Computed values

formula  space group  functional  computed electronic band gap [eV]
YSc3AlN5  Imm2  mBJ  1.2